{"compound": "LaPt₄Zn intermetallic", "space_group": "P6̄m2", "method": "r2SCAN", "interband ε2 (3 eV)": 17, "interband ε2 (5 eV)": 6.6}
{"compound": "V₃CoN (vanadium cobalt nitride)", "space_group": "Cmcm", "method": "r2SCAN", "volume [Å³/atom]": 11.1}
{"compound": "YW3B4", "space_group": "Pmm2", "method": "r2SCAN", "absorption of a small sphere in water (400 to 700 nm) [μm²/μm³]": 11, "absorption of a small sphere in water (700 to 1350 nm) [μm²/μm³]": 4.2}
{"compound": "Mg₃Ni₄In intermetallic", "space_group": "P4/mmm", "method": "r2SCAN", "energy of formation [eV/atom]": -0.13}
{"compound": "MgMnO(AsO4)", "space_group": "P212121", "method": "r2SCAN+U", "bulk modulus [GPa]": 62}
{"compound": "Ni₈AlAs₂ (nickel aluminum arsenide)", "space_group": "Immm", "method": "r2SCAN", "reflectance (450 nm) [%]": 46, "reflectance (550 nm) [%]": 57, "reflectance (633 nm) [%]": 60, "reflectance (650 nm) [%]": 61}
{"compound": "Na₂SrZn₂S₄ (sodium strontium zinc sulfide)", "space_group": "C2/m", "method": "r2SCAN", "distance to the next valence band [eV]": 0.13}
{"compound": "La₇GaBi₂N₂ (lanthanum gallium bismuth nitride)", "space_group": "I4/mmm", "method": "r2SCAN+rVV10", "unscreened plasma energy of free electrons [eV]": 2.93, "least unscreened plasma energy over polarisations [eV]": 1.65, "lowest plasmon [eV]": 11.17, "sunlight absorbed by an opaque piece [%]": 53, "daylight through a 10 nm film [%]": 42, "width of hyperbolic range [eV]": 0.00}